Calculated properties

1. wurtzite AlN with Nd replacing Al at the 180° domain wall on (11$\bar{2}$0), armchair-type inversion boundary, defect charge 0, wall area per defect 107 Å²: r2SCAN+rVV10 shortest bond of Nd (at its best place at the wall) 2.23 Å, Bader charge of Nd (at its best place at the wall) 1.84 e, shortest bond of Nd (in its preferred domain) 2.23 Å, Bader charge of Nd (in its preferred domain) 1.84 e